GGA-PBE run on H6SiSr (C2/c) finished: magnetic moment = 0.00 μB per atom
HSEsol run on Cl6CsInSn (P2_12_12_1) finished: magnetic moment = 0.00 μB per atom
r2SCAN+rVV10 run on BrCaHSe (P6_3mc) finished: magnetic moment = 0.00 μB per atom
r²SCAN run on Ag4Mg2Ni3O8 (P2/m) (remark: the magnetic order is undecided) finished: magnetic moment = 0.11 μB per atom
r²SCAN run on RhW (Pmma) finished: magnetic moment = 0.00 μB per atom
r²SCAN run on Zr6RuZn2 (P-62c) finished: magnetic moment = 0.00 μB per atom
r2SCAN+D3 run on Lu2(CN2)3 (P6/mmm) finished: magnetic moment = 0.00 μB per atom
HSEsol run on AsCdRb (P4/nmm) finished: magnetic moment = 0.00 μB per atom